Simulation summary

## bare bixbyite In2O3(111), surface In atom (bonded to 5 O, and to Cl of the adsorbate; 1.0 Å below the adsorbate-free surface's top heavy atom; one of 2 alike) beside reacted TaCl5 (split into Cl4Ta (on In and O) and Cl (on In)), coverage 0.56 per nm²
HSE06 ΔSCF on r²SCAN+rVV10 geometries results
remark: its lab check passed, but had no case like this; other products may be lower
core-level In 3d5/2 binding-energy shift (relative to the substrate's own line): 0.09 eV

## clean (110) surface of In0.5Ga0.5As, surface In atom (bonded to 3 As, and to F of the adsorbate; 0.4 Å below the adsorbate-free surface's top heavy atom) beside reacted NF3 (split into F2N (on As) and F (on Ga and In)), surface coverage 0.69 nm⁻²
HSE06 ΔSCF on r²SCAN+rVV10 geometries results
remark: its lab check passed, but had no case like this; the alloy is an ordered stand-in; other products may be lower
core-level In 3d5/2 binding-energy shift (relative to the substrate's own line): 0.36 eV

## AlN(0001) with 3/4 ML of F (1 ML = one per top-layer Al atom), In atom (bonded to 2 C, and to F of the surface) of intact adsorbed InMe3, surface coverage 1.00 nm⁻²
PBEsol ΔSCF on r²SCAN+rVV10 geometries results
remark: not checked against measurements; the slab has an unscreened polarization field; partly dissociated, with a bond stretched by over 18%; at best metastable, as a reacted form is lower; a bond of the surface opens
core-level In 3d5/2 binding-energy shift (relative to In bonded to 3 C in gaseous InMe3): 1.61 eV

## bare, distorted (100) surface of cubic TaN, In atom (in Cl2In; bonded to 2 Cl, and to Ta of the surface) of reacted InCl3 (split into Cl2In (on Ta) and Cl (on Ta)), surface coverage 0.65 nm⁻²
r²SCAN ΔSCF on r²SCAN+rVV10 geometries results
remark: not checked against measurements; the thin slab distorts; the surface is metastable, as it has a lower form; the slab is probably too thin, so it may be 0.4 eV off; other products may be lower
core-level In 3d5/2 binding-energy shift (relative to In bonded to 3 Cl in gaseous InCl3, after adding the adsorbate-free surface's work function): -5.72 eV
initial-state part of the In 3d5/2 shift (relative to In bonded to 3 Cl in gaseous InCl3, after adding the adsorbate-free surface's work function): -2.38 eV
final-state (screening) part of the In 3d5/2 shift (relative to In bonded to 3 Cl in gaseous InCl3, after adding the adsorbate-free surface's work function): -3.34 eV

## clean (110) surface of InP, surface In atom (bonded to 3 P, and to O of the adsorbate; 0.5 Å below the adsorbate-free surface's top heavy atom) beside intact adsorbed H2O2, surface coverage 0.68 nm⁻²
HSE06 ΔSCF on r²SCAN+rVV10 geometries results
remark: its lab check passed, but had no case like this; at best metastable, as a reacted form is lower
core-level In 3d5/2 binding-energy shift (relative to the substrate's own line): 0.16 eV

## clean (100) surface of TiN, In atom (in CH3In; bonded to C, and to 2 Ti of the surface) of the adsorbed product of the step InMe2* → InMe* + Me* (earlier: InMe3 dissociates at its bond to Me), surface coverage 0.86 nm⁻²
RPBE ΔSCF on r²SCAN+rVV10 geometries results
remark: not checked against measurements; the program warned about the relaxation's electronic state; the product may have lower forms
core-level In 3d5/2 binding-energy shift (relative to In bonded to 3 C in gaseous InMe3, after adding the adsorbate-free surface's work function): -3.28 eV